crystal  system  functional  remark  isotropic component of the aluminum-27 hyperfine interaction [MHz]  ²⁷Al anisotropic hyperfine constant b (A∥ = a + 2b) [MHz]
corundum (Al2O3)  P_{Al}, charge -1, spin 1/2, about C3 symmetry, nucleus: Al with 6 O at 1.85 to 1.99 Å, 4.62 Å from the atom with the most spin, mean of 3 alike  PBEsol on HSE06 geometries  the isotropic part lacks core polarization  3.31  0.39